formula & symmetry & case & functional & remark & hole mobility from full matrix elements, along the best axis [cm²/(V s)] & hole mobility in the basal plane, where the crystal is tetragonal, trigonal or hexagonal [cm²/(V s)] \\
\hline
HfS2 & P-3m1, trigonal & carriers: holes & PBEsol, with HSE06's band energies & not converged & 38 & 38 \\